Calculated properties

MoTaS4 (space group P-6m2) by r2SCAN meta-GGA → density of states N(E) averaged over approximately E_F ± 0.2 eV 0.391 states/eV per atom
MgGeO2 (space group C2/m, no. 12) by DFT-LDA (remark: doubtful: it relaxed to a cell whose proportions differ from the given one's by over 8%) → hole eff. mass (directional harmonic avg.) 1.468 m₀
PbSrFeBiO6 (space group F-43m, no. 216), using the BaSrFeBiO6 cell parameters by DFT (PBEsol) → magnetic moment per atom 0.29 μB/atom
TiHfCN (space group R3m, no. 160) by r2SCAN meta-GGA → cell volume per atom 11.0 A^3/atom
Mo4S5Se3 (space group P3m1, no. 156) by GFN1-xTB (tight binding) (remark: doubtful: it relaxed to a cell whose proportions differ from the given one's by over 8%) → calculated E_g 0.00 eV
wurtzite zinc telluride (space group P63mc, no. 186), (0001)-plane biaxial strain: +3% by DFT (PBEsol) → lowest optical phonon frequency at Γ (imaginary shown as negative) 37.27 1/cm
Ni3Ga2Sn2 (space group Cm), +2% uniaxial strain along [100], other dimensions held by DFT (PBE) → average nearest-neighbor distance 2.525 Å, shortest center-to-vertex distance in the Ni coordination polyhedron 2.493 Å, largest Ni–ligand distance in the first coordination shell 2.822 Å
KLiNb2O6 (space group R3) by DFT-LDA → average electron effective mass 1.35 m₀
sodium trichloromercurate (space group Pm-3m, no. 221) by r2SCAN meta-GGA → formation energy per atom -1.08 eV per atom
ruthenium nickel chloride RuNiCl6, freestanding sheet, both in-plane lattice constants changed by +0.5% by MACE-MPA-0 (machine-learned potential) → E_strain 0.273 meV atom⁻¹, average in-plane stress (tensile positive) 0.206 N/m
cadmium zinc telluride CdZnTe2 (space group P3m1, no. 156), (0001)-plane biaxial strain: +2% by r2SCAN meta-GGA → cell parameter a 4.549 Å, unit cell dimension c 7.306 Å, ρ 5.492 g/cm^3, average nearest-neighbor distance 2.718 Å, shortest center-to-vertex distance in the Te coordination polyhedron 2.655 Å, largest Te–ligand distance in the first coordination shell 2.837 Å
strontium zirconium oxide (space group R3m, no. 160), using the SrTiO3 cell parameters by DFT (PBE) (remark: without LO-TO splitting) → maximum zone-center phonon frequency (no LO-TO splitting) 782 1/cm